{"compound": "Si", "system": "Fᵢ-Oᵢ, charge +1, C1 but nearly Cs symmetry", "method": "HSE06 at r2SCAN's lattice", "average distance between the defect O and its 2 neighbouring Si atoms in a supercell of 64 lattice sites sampled at a single k-point [Å]": 1.635, "d_min(F–Si) at the defect (64-atom host supercell, 1 k-point) [Å]": 1.717}
{"compound": "beta-Si₃N₄", "system": "O_N-Oᵢ, charge -1, Cs symmetry", "method": "HSE06 at r2SCAN's lattice", "remark": "the structure may be metastable in r2SCAN", "average distance to 2 neighbouring Si atoms from the defect O whose closest Si is further away [Å]": 1.642, "minimum O-Si bond distance at the defect site [Å]": 1.602}
{"compound": "4H-SiC", "space_group": "P6₃mc", "system": "B_C-O_C, 4H polytype, charge -1, C1 symmetry", "method": "PBEsol at r2SCAN's lattice", "mean separation of the defect's oxygen atom from 2 neighbouring silicon atoms [Å]": 1.679, "mean separation of the defect's boron atom from 4 neighbouring silicon atoms [Å]": 1.952}